1. SrAu2Ge in Cmcm: DFT-r2SCAN Au-site V$_{zz}$ -18.9 ×10²¹ V/m², Au quadrupolar asymmetry parameter η$_Q$ 0.16